{"formula": "CrPtPd6", "sg": "P4/mmm", "case": "Ag substituting for Pt, 1 in 4", "xc": "mBEEF", "remark": "doubtful", "net spin magnetization integrated over the cell [Bohr magnetons]": 8.362}
{"formula": "In5GaN6", "sg": "P2", "case": "Zn substituting for In (site 2 of 3), 1 in 10", "xc": "GGA-PBEsol", "remark": "doubtful: it relaxed to a cell whose proportions differ from the given one's by over 8%", "net spin magnetization integrated over the cell [Bohr magnetons]": 0.286, "largest atomic spin magnetic moment [Bohr magnetons]": 0.033}
{"formula": "CoCuAs", "sg": "P4/nmm", "case": "Sn-on-As substitution (Sn_As), 1 in every 8 substituted", "xc": "GGA-PBEsol", "remark": "doubtful", "net spin magnetization integrated over the cell [Bohr magnetons]": 0.000}
{"formula": "MnHf2Ba3O9", "sg": "P-3m1", "case": "neutral H at an interstitial site (H_i), 30-site supercell", "xc": "OFR2", "net spin magnetization integrated over the cell [Bohr magnetons]": 7, "largest atomic spin magnetic moment [Bohr magnetons]": 3.531}